We ran HSE06 on r2SCAN geometries on a Zn atom (bonded to 4 O at 1.89 to 2.01 Å) in amorphous InGaZnO4 of low density (5.53 g/cm³) (defect-free, quenched sample 4) (remark: such values missed their lab check; a learned potential made the glass) and found that its zinc-67 quadrupolar coupling C_Q is -20.1 MHz.

When a Zn atom (with a share of the trapped electrons; neighbours O at 1.95, 2.12 and 2.29 Å; nearest metal Zn at 2.50 Å; 2.57 Å from the defect) at interstitial H (charge -1; as a hydroxyl; nearest metals Ga at 2.4 Å, Zn at 2.6 Å, Zn at 2.6 Å, In at 2.8 Å and Ga at 2.9 Å) in amorphous In-Ga-Zn oxide (In:Ga:Zn = 2:2:1) is calculated with r²SCAN (remark: such values missed their lab check; a learned potential made the glass; it may ionize in a larger cell; metals trap two of the electrons, and in HSE06 such forms are almost never as stable as charge +1), the zinc-67 quadrupolar coupling C_Q is -28.1 MHz and the EFG asymmetry parameter η is 0.66.

We ran LAK on r2SCAN geometries on a Zn atom (bonded to 5 O; 3.21 Å from the defect) at interstitial H (charge +1; as a hydroxyl; nearest metals Zn at 2.6 Å, In at 2.8 Å, Zn at 2.8 Å, In at 2.9 Å and Ga at 3.0 Å) in non-crystalline In–Ga–Zn oxide with [In]:[Ga]:[Zn] = 5:1:3 (remark: such values missed their lab check; a learned potential made the glass; includes a lasting rearrangement of the glass) and found that its zinc-67 quadrupolar coupling C_Q is 16.6 MHz.

When a Zn atom (bonded to 4 O at 1.93 to 2.04 Å) in a-InZnO (In:Zn = 1:1) (pristine structure from quench run 3) is calculated with r2SCAN with semicore states (remark: such values missed their lab check; a learned potential made the glass), the zinc-67 quadrupolar coupling C_Q is -16.5 MHz.

When a Zn atom (bonded to 4 O; 3.93 Å from the defect) at an O vacancy (charge 0; the missing O was bonded to 1 In and 3 Zn; nearest metals Zn at 1.8 Å, Zn at 1.8 Å, Zn at 1.8 Å, In at 2.2 Å and Zn at 3.1 Å) in amorphous In-Zn oxide (In:Zn = 1:3) is calculated with r²SCAN (remark: such values missed their lab check; a learned potential made the glass; includes a lasting rearrangement of the glass), the zinc-67 quadrupolar coupling C_Q is 19.9 MHz and the EFG asymmetry parameter η is 0.83.

We ran HSE06 on r2SCAN geometries on a Zn atom (bonded to 4 O; 3.35 Å from the defect) at an O vacancy holding one H (charge +1; as H on metal; the missing O was bonded to 3 Ga; nearest metals Ga at 1.7 Å, Ga at 1.9 Å, Ga at 2.0 Å, Zn at 3.5 Å and Zn at 3.5 Å) in non-crystalline In–Ga–Zn oxide with [In]:[Ga]:[Zn] = 1:3:2 (remark: such values missed their lab check; a learned potential made the glass) and found that its zinc-67 quadrupolar coupling C_Q is 18.7 MHz.

When a Zn atom (bonded to 4 O; 3.90 Å from the defect) at an O vacancy holding one H (charge +1; as H on metal; the missing O was bonded to 2 In and 2 Zn; nearest metals Zn at 1.9 Å, In at 2.1 Å, In at 2.5 Å, Zn at 3.0 Å and Ga at 3.4 Å) in non-crystalline In–Ga–Zn oxide with [In]:[Ga]:[Zn] = 1:1:2 is calculated with HSE06 on r2SCAN geometries (remark: such values missed their lab check; a learned potential made the glass), the zinc-67 quadrupolar coupling C_Q is -5.9 MHz.

We ran HSE06 on r2SCAN geometries on a Zn atom (bonded to 4 O at 1.97 to 2.05 Å) in amorphous In-Ga-Zn oxide (In:Ga:Zn = 3:1:1) (defect-free, quenched sample 3) (remark: such values missed their lab check; a learned potential made the glass) and found that its zinc-67 quadrupolar coupling C_Q is -10.2 MHz.

We ran r²SCAN on a Zn atom (bonded to 4 O at 1.91 to 2.02 Å) (the highest in coupling of 3 such) in a-GaZnO (Ga:Zn = 1:5) (pristine structure from quench run 1) (remark: such values missed their lab check; a learned potential made the glass) and found that its zinc-67 quadrupolar coupling C_Q is 23.9 MHz and its EFG asymmetry parameter η is 0.13.

We ran r²SCAN on a Zn atom (bonded to 4 O; 3.98 Å from the defect) at an O vacancy holding one H (charge -1; as H on metal; the missing O was bonded to 1 In and 2 Zn; nearest metals Zn at 1.9 Å, Zn at 1.9 Å, In at 2.5 Å, Zn at 3.0 Å and Ga at 3.1 Å) in amorphous In-Ga-Zn oxide (In:Ga:Zn = 1:1:4) (remark: such values missed their lab check; a learned potential made the glass; metals trap two of the electrons, and in HSE06 such forms are almost never as stable as charge +1; includes a lasting rearrangement of the glass) and found that its zinc-67 quadrupolar coupling C_Q is -34.3 MHz and its EFG asymmetry parameter η is 0.85.

When a Zn atom (bonded to 4 O at 1.92 to 2.03 Å) in non-crystalline In–Ga–Zn oxide with [In]:[Ga]:[Zn] = 1:3:6 (pristine structure from quench run 4) is calculated with r2SCAN with semicore states (remark: such values missed their lab check; a learned potential made the glass), the zinc-67 quadrupolar coupling C_Q is 16.3 MHz.

When a Zn atom (bonded to 4 O; 3.00 Å from the defect) at interstitial H (charge -1; as H on metal; nearest metals Zn at 1.7 Å, In at 2.0 Å, In at 2.6 Å, Zn at 3.0 Å and Ga at 3.1 Å) in non-crystalline In–Ga–Zn oxide with [In]:[Ga]:[Zn] = 5:1:6 is calculated with LAK on r2SCAN geometries (remark: such values missed their lab check; a learned potential made the glass; usually not the lowest form at this charge), the zinc-67 quadrupolar coupling C_Q is -17.4 MHz.